Q: What does RPBE give for adsorbed N2H4 on bare Al(111) (coverage 0.91 per nm², intact)?
A: The shortest bond from adsorbate N to surface Al is 2.16 Å.

Q: What does rev-vdW-DF2 give for HN(CH3)2 adsorbed on Al-terminated γ-TiAl(110) precovered with 17.5 Al per nm² (1.37 nm² cell)?
A: The shortest bond from adsorbate N to surface Al is 2.08 Å and the C-N bond length within the adsorbate is 1.48 Å.

Task: estimate the rev-vdW-DF2 result for N adatom on Al/Ni-terminated NiAl(110) with 7.5 Al(CH3) per nm² preadsorbed (0.94 nm² cell).
Answer: shortest bond from adsorbate N to surface Al 1.93 Å and shortest bond from adsorbate N to surface Ni 1.93 Å